First-principles data

[ωB97M-V/C-PCM//B3LYP-D4] aqueous Si-O bond cleavage by H3PO4 in the silylated oxide or low-k film cluster model Si(OH)3-OSi(CH3)3, 3 additional explicit water molecules, 1 M etchant, associative mechanism (remark: this method missed its lab check): complexation free energy at 25 °C (reactant complex minus separated reactants) = 15.7 kJ/mol, G_rel of the 1st intermediate (adduct, T = 25 °C, referenced to separated reactants) = 57.2 kJ/mol, relative Gibbs energy of TS2 (hydrogen transfer, 25 °C, separated reactants as zero) = 72.2 kJ/mol, relative free energy at 25 °C of the adduct formed as the second intermediate, with the sum of the isolated reactants set to zero = 55.6 kJ/mol, free energy of the H-transfer transition state TS3 relative to the isolated reactants at 25 °C = 77.5 kJ/mol, ΔG(INT3, adduct) vs. separated reactants at 25 °C = 78.9 kJ/mol
[LC-ωPBE-D3(BJ)/SMD//B3LYP-D4] cleavage of the Ga–N bond by aqueous F⁻ in the Ga(OH)2(H2O)-NHGa(OH)2(H2O) cluster model of GaN, 3 additional explicit water molecules, 1 M etchant, pathway in which the metal first binds the incoming group (remark: this method missed its lab check; includes the metal's uptake of water; the metal may hold too few waters; forms with a further bridge, which can be much lower, were left out): ΔG‡(TS1) vs. separated reactants (Ga–F formation, 25 °C) = 23.3 kJ/mol
[hybrid DFT (HSE06)] diamond (C), Ge_{C}–V_{C} pair, charge +1, spin 1/2, about C2h symmetry, nucleus: C with 4 C at 1.53 to 1.55 Å, 2.44 Å from the atom with the most spin, mean of 4 alike: smallest-magnitude principal value of the ¹³C hyperfine tensor = 6.07 MHz, intermediate-magnitude principal value of the ¹³C hyperfine tensor = 6.11 MHz, principal ¹³C hyperfine coupling constant of largest magnitude = 14.0 MHz, core-polarization contribution to the ¹³C isotropic hyperfine coupling constant = -2.58 MHz
[DFT (r2SCAN)] amorphous indium gallium zinc oxide with an atomic ratio of In:Ga:Zn = 1:2:1, Ga atom (bonded to 4 O; 3.55 Å from the defect) at an O vacancy (charge 0; the missing O was bonded to 1 In, 1 Ga and 1 Zn; nearest metals Ga at 1.7 Å, Zn at 1.7 Å, In at 2.9 Å, Ga at 3.1 Å and Ga at 3.2 Å) (remark: not checked against measurements; a learned potential made the glass; includes a lasting rearrangement of the glass; with the core hole its sign may differ): initial-state Ga 1s core-level binding energy shift relative to the Ga average in the defect-free film = 0.03 eV, Ga 1s BE shift (initial state only, same atom, defective minus pristine) = 0.10 eV
[r2SCAN+rVV10] ScF3(100) at its fivefold site, ligand transfer F* + SnCl4 → Cl* + SnFCl3, which hands Cl to a top Sc atom (originally bonded to 5 F), 1.62 nm² slab cell: change in zero-point energy on adsorption, before reaction = 0.03 eV, zero-point vibrational energy correction to the overall reaction energy, separated reactants to separated products = 0.00 eV
[LAK on r2SCAN geometries] amorphous Ga2O3, Ga atom (bonded to 5 O; 3.33 Å from the defect) at an O vacancy (charge 0; the missing O was bonded to 3 Ga; nearest metals Ga at 1.4 Å, Ga at 1.7 Å, Ga at 2.5 Å, Ga at 3.3 Å and Ga at 3.4 Å) (remark: such values missed their lab check; a learned potential made the glass): ⁷¹Ga QCC (C_Q) = 18.4 MHz
[PBEsol (partly with r2SCAN force constants) + T-matrix and Boltzmann transport] B4 zinc oxide, potassium-on-zinc substitution, [defect] = 1×10²⁰ cm⁻³, q = -1, ignoring scattering from mobile carriers (remark: the same calculation in r2SCAN missed its lab check on dopants that give free carriers; the longest shear waves are probably too slow): average phonon-defect scattering rate at 0.5 THz due to the mass difference only = 0.0020 ns⁻¹, average phonon-defect scattering rate at 1 THz due to the mass difference only = 0.030 ns⁻¹
[DFT (r2SCAN)] Mo (Im-3m, cubic), (100) cleavage with Ca replacing Mo atoms at the fracture plane, Ca areal density 2.52 nm⁻², i.e. 1 per 4 in-plane primitive cells, uncharged cell, interlayer spacing 1.58 Å at the cut (remark: r2SCAN probably overstates the clean faces' magnetism): unrelaxed W_sep at large separation = 6.201 J/m²
[hybrid DFT (HSE06)] zircon (ZrSiO4), La_{Zr}–P_{Si} pair, lowest formation energy configuration for each q (remark: not checked against measurements): relaxation volume ΔV_rel of the +1 charge state, Fermi energy at the valence band edge = 16.7 Å3, charge-state +1 relaxation volume, Fermi level pinned to the conduction band edge = 21.1 Å3
[DFT-PBEsol] hydroxylated monoclinic HfO2(-111), with 2.3 terminal OH and 2.3 bridging OH per nm², band of the O-H stretch of hydrogen-bonded OH bonded to two Hf (2 modes per cell) at the reacting site before the step O-H* + SiCl4 → O-SiCl3* + HCl, 1.3 nm² cell (remark: not checked against measurements; rough, from few k-points): infrared band strength per cell, summed over the two in-plane axes = 5000 km/mol
[DFT (r2SCAN)] Re (P6_3/mmc, hexagonal), vacancy-mediated migration of gold, replacing rhenium, with a rhenium-site vacancy as its partner: Bader charge of Au in the lowest-energy configuration = -0.77 e, Au magnetic moment in the lowest-energy configuration = 0 μ_B, relaxation volume Ω_rel of the lowest-energy state = -3.4 Å3, nearest gold-rhenium separation in the lowest-energy state = 2.74 Å
[r2SCAN on r2SCAN+rVV10 geometries] a-Hf2Si2O5N2, reaction Hf-N + H2 → Hf-H + H-N of one molecule with one Hf-N bond, one 2.05 Å bond picked for low TS energy, with 4 O and 1 N on the attacked Hf and 1 Si and 2 Hf on the leaving N, whose other bonds make 99° and 122° with the reacting bond (remark: barely checked against measurements; a learned potential made the glass; probably about 0.2 eV too low, to judge by coupled cluster on molecules; the search is unsure in glasses with a metal; the attacked bond doesn't fully break): ΔE‡ (relative to the separated gas molecule and glass) = 0.79 eV, activation energy E_a from the lowest-energy pre-reaction state at the bond = 0.23 eV
[LAK ΔSCF on r2SCAN geometries] amorphous indium gallium zinc oxide with an atomic ratio of In:Ga:Zn = 1:1:4, O atom (neighbours Ga at 1.93 Å (which has 5 O), Zn at 2.02 Å (5 O), Ga at 2.05 Å (5 O), In at 2.20 Å (5 O); 2.44 Å from the defect) at interstitial H (charge -1; as H on metal; nearest metals Zn at 1.8 Å, Ga at 1.8 Å, Zn at 2.2 Å, Zn at 2.5 Å and Zn at 2.7 Å) (remark: not checked against measurements; a learned potential made the glass; usually not the lowest form at this charge; without the cell's charged background, about 0.2 eV higher per unit of positive charge): oxygen 1s core-level binding energy minus its mean value in the film without defects = -0.50 eV
[r2SCAN+rVV10] Nb interstitial inside the layer of free-standing monolayer 2H-WSe2 (remark: the same atoms are lower as another defect; not checked against measurements): binding energy of the free neutral atom to the sheet (positive if bound) = 2.18 eV
[r2SCAN with HSE06 band edges] zinc-blende GaP (F-43m, cubic), point defect Li_{i}, growth conditions chosen to minimise the dopant's formation energy, Li chemical potential -0.82 eV referenced to the element (remark: a lower state may be missing; not checked against measurements): ΔE_f(q = +1) with the Fermi energy at the VBM = -0.39 eV, formation energy with the Fermi level at midgap = 0.74 eV
[HISS] O vacancy with 2 added H atoms near the monoclinic HfO2(001)/amorphous SiO2 interface, within monoclinic HfO2, 0.2 Å away from interface no. 1 (remark: one site in one model; shallow levels aren't counted; the passivant doesn't stay bonded at the defect; the defect moves or rebonds away from this site; a nearby site is lower; a lower state of another sort isn't counted; includes a wider rearrangement of the stack): lowest-energy charge state with the Fermi level at the valence-band maximum of monoclinic HfO2 = 4 e, lowest-energy charge state with E_F at the CBM of monoclinic HfO2 = -2 e
[PBE0-D3(BJ)/SMD//B3LYP-D4] aqueous oxidation of the Si-Si bond of Si(SiH3)2F-SiH3 (a silicon cluster model) by H2O2 with F⁻, +3 explicit H2O, [preassociated etchant] = 1 M, stepwise oxidation (remark: this method missed its lab check): complexation free energy at 25 °C (reactant complex minus separated reactants) = 8.3 kJ/mol, ΔG_TS1 referenced to the separate reactants (Si–O bond making and H transfer, T = 25 °C) = 30.0 kJ/mol, free energy of the adduct intermediate relative to the isolated reactants at 25 °C = 27.1 kJ/mol, G_rel of TS2 (Si–O formation, Si–Si and O–O scission, 2 × H transfer, 25 °C, zero at isolated reactants) = 35.6 kJ/mol, G_rel of the product complex (25 °C, reference: infinitely separated reactants) = -490.9 kJ/mol
[RPBE] AlN (P6_3mc, hexagonal), ordered alloy with Be substituting for 1 of 8 Al atoms, hexagonal wurtzite, P3m1-symmetric Al7BeN8 cell with no net charge, stretched along [0001], free of lateral and shear stress (remark: the cell distorts with no load, and only one orientation of that was followed): true stress σ at a tensile strain of 5% = 10.8 GPa, true stress σ at a tensile strain of 7.5% = 16.3 GPa, true stress σ at a tensile strain of 10% = 21.5 GPa, true stress σ at a tensile strain of 12.5% = 25.7 GPa
[DFT-PBEsol] B1-phase GaN with Mg occupying 4.17% and Ge occupying 4.17% of cation sites, zero stress, one Ga44Mg2Ge2N48 special quasirandom structure (SQS) (remark: the same calculation in r2SCAN+rVV10 missed its lab check): ΔE relative to wurtzite = 800.7 meV per formula unit
[rev-vdW-DF2] solid Sn(PMe3)2Cl4, crystalline molecular solid, P21/c symmetry, primitive-cell Z = 2 (remark: this method missed its lab check on differences between like compounds; melting and decomposition are ignored; this method overstates metal-organics' vapor pressures, on average over tenfold; a very soft mode may overstate the entropy and pressure; this functional's sublimation energies depend on the pseudopotentials): decimal logarithm of the saturated vapour pressure in Pa at 200 °C = 0.4, decimal logarithm of the saturated vapour pressure in Pa at 250 °C = 1.9
[PBEsol ΔSCF on r2SCAN+rVV10 geometries] Ru(0001) slab with an ordered (2×2) overlayer of O adatoms in threefold hcp positions (¼ monolayer), surface Ru atom (bonded to 9 Ru, and to O of the adsorbate; 1.2 Å below the adsorbate-free surface's top heavy atom) beside intact adsorbed SiMe3(OH), surface coverage 0.99 nm⁻² (remark: its lab check passed, but had no case like this): binding energy of the Ru 3d5/2 photoemission line (zero at the Fermi level, calibrated using one measured line) = 279.75 eV, binding energy offset of the ruthenium 3d5/2 photoemission peak from the substrate's own peak = -0.24 eV
[r2SCAN on r2SCAN+rVV10 geometries] W(110) surface with a 1/2 ML (2×1) oxygen overlayer in threefold sites, surface W atom (bonded to H, O and 10 W; 1.2 Å below the adsorbate-free surface's top heavy atom) beside the adsorbed product of the step H2S → SH* + H* (H2S dissociates at a bond to H), surface coverage 0.88 nm⁻² (remark: the product may have lower forms): initial-state Bader charge of W (no core hole) = 0.55 e, final-state partial charge on W from Bader analysis, including the charge of the core hole = -0.01 e
[harmonic transition-state theory on r2SCAN+rVV10//rev-vdW-DF2] cleavage of Si2H6* into SiH3SiH2* and H* on CsCl-structured RuSi(110) with Ru/Si termination and 14.4 preadsorbed Si per nm², slab cell with a surface area of 0.97 nm² (remark: the same calculation in rev-vdW-DF2 missed its lab check on clean surfaces' barriers): log10(k_f/s⁻¹) at 200 °C = 5.4, log10(k_f/s⁻¹) at 300 °C = 6.5, log10(k_f/s⁻¹) at 400 °C = 7.3, base-10 logarithm of the reactive sticking coefficient at 300 °C = -5.9
[G0W0@ωB97X-D3(BJ)//ωB97X-D3(BJ)] gaseous Ir(EtCp), name: (ethylcyclopentadienyl)iridium (remark: not checked against measurements): IE of occupied level 13, numbered from the top with degenerate levels merged = 12.6 eV, IE of occupied level 14, numbered from the top with degenerate levels merged = 13.3 eV, IE of occupied level 15, numbered from the top with degenerate levels merged = 13.4 eV, IE of occupied level 16, numbered from the top with degenerate levels merged = 13.9 eV, IE of occupied level 17, numbered from the top with degenerate levels merged = 14.1 eV, IE of occupied level 18, numbered from the top with degenerate levels merged = 14.6 eV
[HSE06-D3(BJ)//r2SCAN+rVV10] β-Si3N4(0001) with 6.0 Si-H and 6.0 NH per nm², etch step (*N)2(*NH)SiH + H2O(g) → (*N)2(*NH)Si(OH) + H2(g) (H2O replacing H), 1.50 nm² cell (remark: r2SCAN+rVV10 missed its lab check on barriers): energy barrier from the adsorbed reactants to the transition state = 1.79 eV, ΔE‡ measured from the separated reactants = 1.41 eV, energy barrier for the back reaction from the adsorbed product complex = 2.42 eV, maximum energy increase from any state to any later state along the reaction path, counting desorption = 1.79 eV
[r2SCAN-D4/SMD//B3LYP-D4] cleavage of the Ge–Si bond by aqueous F⁻ in the GeH2(SiH3)-SiH3 cluster model of SiGe, no explicit water beyond the model, etchant concentration 1 mol·L⁻¹, direct mechanism, no adduct formed (remark: this method missed its lab check; the change with temperature is unreliable; rough, as its top isn't a saddle; with so few waters the barrier may be far off; ωB97M-V's barriers for Ge and SiGe are far above those from measured etch rates): log10 of the pseudo-first-order Eyring rate constant per bond in s⁻¹ at 80 °C and 1 mol/L etchant = -2.0
[LC-ωPBE-D3(BJ)/SMD//B3LYP-D4] aqueous reaction H2O2 + [Si(OH)3(OB(OH)3)]⁻ → Si(OH)3(OOH) + [B(OH)4]⁻, purely implicit solvation in pure water, undissociated molecules at 1 M (remark: checked against only a few measurements; continuum solvation is poor at so high a charge): ΔG_rxn at 25 °C = 36.8 kJ/mol
[B3LYP-D4/C-PCM] the second transition state in the aqueous cleavage of the Si-N bond of Si(NH2)2F-N(SiH3)2 (a cluster model of silicon nitride) by H3PO4 with H3O⁺, 3 further explicit waters, etchant at 1 mol/L, its parts already together, associative path; at this point: H transfer: Si–N(leaving group) distance = 1.728 Å, imaginary frequency magnitude = 658 cm-1
[r2SCAN+rVV10] (2×1) phase of H-capped Si(001), neutral In atom on Si's site, A_cell = 2.36 nm² (remark: its k-points omit Γ, so the gap may be too wide): lowest unoccupied level of the slab (with In in the top atomic layer, without that site's H, relative to vacuum) = -3.62 eV
[HSE06 (partly with r2SCAN force constants) + T-matrix] ZnInGaO4 (R3m, rhombohedral), point defect Ti_{Zn}, ordered model, q = +2 (remark: not checked against measurements; the defect's scattering is probably a little low; a charged defect's resonance can depend on the cell's size; the real, disordered material conducts heat much less well): lowest frequency of resonant phonon scattering, identified from phase shifts, sharp or broad = 2.5 THz
[LAK on r2SCAN geometries] amorphous Ga-Zn oxide (Ga:Zn = 1:1), O atom (bonded to 2 Ga and 2 Zn; to 2 Ga and 1 Zn without the defect; 2.70 Å from the defect) at an O vacancy (charge +2; the missing O was bonded to 2 Ga and 1 Zn; nearest metals Zn at 1.5 Å, Ga at 2.1 Å, Ga at 2.9 Å, Zn at 3.1 Å and Ga at 3.3 Å) (remark: such values missed their lab check; a learned potential made the glass; includes a lasting rearrangement of the glass): ¹⁷O C_Q = -3.31 MHz
[r2SCAN+rVV10] polar orthorhombic (Pca21) HfO2 with Mg on 6.25% of the cation sites and compensating vacancies on 3.12% of the O sites, (111) film at +2% biaxial strain, one quasi-random Hf30Mg2O62 cell, uniform polarization reversal through the tetragonal structure (remark: the tetragonal structure is distorted): V/N_cation at the transition state = 33.55 Å3, theoretical band-gap energy (at the transition state) = 4.6 eV